Relaxed structures from a DFT study of Mg on In's site next to Zr on In's site in In2O3 (Ia-3); on the In site with 6 O at a mean 2.18 Å and the In site with 6 O at a mean 2.19 Å

They can include metastable forms, forms that only their symmetry keeps from distorting, and reference structures, such as a clean host or a free molecule. Many lattices were held, and may come from another functional. Learned potentials proposed many of the starting structures, and made any amorphous part.

A supercell with the defect (62 In, 1 Mg, 96 O and 1 Zr atoms, charge +1, net moment 1 μB), relaxed in HSE06:
160
Lattice="0 -10.157 -10.157 0 -10.157 10.157 -10.157 0 10.157" pbc="T T T"
In -2.194 -10.191 -7.638
In -0.016 -7.624 -7.307
O -0.983 -11.592 -6.414
O -1.414 -8.825 -6.094
In -2.547 -12.357 -5.078
In -0.005 -10.167 -5.09
In 0.001 -5.083 -5.076
O -1.42 -13.893 -4.109
O -3.653 -8.815 -4.122
O -4.098 -11.577 -3.741
O -1.339 -11.127 -3.661
O -0.97 -6.511 -3.744
In -2.187 -15.232 -2.546
In -2.877 -10.152 -2.546
In -2.198 -5.076 -2.545
In -5.052 -12.71 -2.22
O -3.722 -14.274 -1.42
O -6.399 -11.142 -1.445
O -1.337 -9.186 -1.425
O -4.101 -8.738 -1.353
O -0.966 -13.83 -1.346
O -0.97 -3.652 -1.337
O -3.654 -11.509 -0.972
O -1.418 -6.42 -0.981
O -1.465 -16.605 -0.908
In -7.585 -12.397 -0.095
In -2.53 -13.04 0
In -5.072 -10.161 -0.018
In -2.533 -7.962 -0.006
In -0.004 -5.071 -0.011
In -2.54 -2.858 0.004
O -3.611 -16.616 0.92
O -1.415 -11.501 0.973
O -6.474 -8.823 0.968
O -3.655 -6.425 0.964
O -1.411 -1.327 0.96
O -1.044 -18.844 1.265
O -4.116 -13.823 1.339
O -6.141 -11.602 1.324
O -0.962 -8.726 1.344
O -4.107 -3.658 1.342
O -1.346 -14.266 1.419
O -3.734 -9.201 1.414
O -6.428 -6.063 1.413
O -1.35 -4.131 1.413
O -8.946 -10.943 1.537
In -5.064 -7.611 2.183
In -0.075 -2.563 2.199
In -2.879 -15.228 2.543
In -2.187 -10.156 2.541
In -2.887 -5.088 2.54
In -7.189 -10.13 2.558
In -5.083 -12.705 2.879
In -5.084 -2.547 2.884
O -3.738 -11.132 3.648
O -8.833 -9.237 3.576
O -3.745 -0.972 3.648
O -4.107 -16.65 3.704
O -1.345 -16.211 3.651
O -6.425 -14.26 3.655
O -9.196 -13.814 3.725
O -0.964 -11.58 3.741
O -4.099 -6.513 3.736
O -1.342 -6.051 3.673
O -6.423 -4.116 3.657
O -6.038 -8.721 3.752
O -3.657 -13.893 4.105
O -6.481 -11.497 4.107
O -1.422 -8.818 4.117
O -8.743 -6.456 4.099
O -3.655 -3.741 4.104
In -2.536 -17.439 5.064
In -10.152 -15.24 5.085
In -5.078 -15.235 5.079
In -7.62 -13.04 5.075
In -2.524 -12.365 5.078
In -5.059 -10.165 5.094
In -7.612 -7.962 5.078
In -2.529 -7.28 5.091
In -5.073 -5.084 5.071
In -7.62 -2.885 5.089
In -5.085 -0.003 5.081
O -6.499 -16.576 6.043
O -8.733 -11.498 6.037
O -6.491 -6.43 6.043
O -1.409 -13.894 6.058
O -3.648 -8.822 6.086
O -6.051 -13.811 6.417
O -4.09 -11.588 6.422
O -9.178 -8.738 6.388
O -6.038 -3.667 6.413
O -6.426 -19.344 6.511
O -3.732 -16.209 6.485
O -8.811 -14.263 6.495
O -1.323 -11.139 6.513
O -6.41 -9.188 6.506
O -0.966 -6.502 6.463
O -3.729 -6.056 6.5
O -8.809 -4.113 6.506
In -5.079 -17.775 7.267
In -10.155 -12.697 7.269
In -5.068 -7.621 7.275
In -7.276 -15.238 7.617
In -7.963 -10.16 7.61
In -2.857 -10.179 7.615
In -7.266 -5.098 7.597
In -10.132 -17.796 7.975
In -5.08 -12.699 7.959
In -10.156 -7.618 7.952
O -8.832 -16.198 8.737
O -3.73 -14.252 8.736
O -6.421 -11.121 8.733
O -8.808 -6.042 8.739
O -6.058 -16.659 8.81
O -9.186 -11.578 8.807
O -1.373 -9.164 8.757
O -6.041 -6.519 8.809
O -4.05 -8.685 8.879
O -9.184 -1.4 8.918
O -8.77 -18.977 9.211
O -6.502 -13.89 9.183
O -3.668 -11.475 9.183
O -8.735 -8.807 9.171
O -6.479 -3.769 9.157
In -7.63 -17.454 10.15
Mg -0.052 -10.135 10.101
In -5.065 -5.092 10.145
In -10.144 -15.224 10.16
In -5.081 -15.235 10.153
In -7.62 -12.353 10.155
In -10.155 -10.156 10.155
In -5.098 -10.166 10.163
Zr -2.503 -7.995 10.155
In -7.62 -7.27 10.152
O -8.732 -13.89 11.136
O -6.499 -8.809 11.127
O -8.746 -3.634 11.139
O -9.193 -16.658 11.498
O -6.052 -11.577 11.504
O -9.178 -6.458 11.501
O -8.812 -11.126 11.573
O -3.723 -9.161 11.562
O -6.411 -6.039 11.569
In -10.151 -12.696 12.357
In -5.101 -7.617 12.36
In -7.959 -15.246 12.698
In -7.28 -10.164 12.703
In -7.963 -5.062 12.698
In -10.154 -7.612 13.044
O -8.816 -9.188 13.816
O -9.184 -13.826 13.897
O -6.054 -8.741 13.893
O -6.509 -11.506 14.27
O -8.733 -6.423 14.263
In -10.147 -10.164 15.244
In -7.619 -7.966 15.243
O -8.728 -11.505 16.257
O -9.187 -8.74 16.577
In -10.136 -12.688 17.472
In -7.978 -10.136 17.823
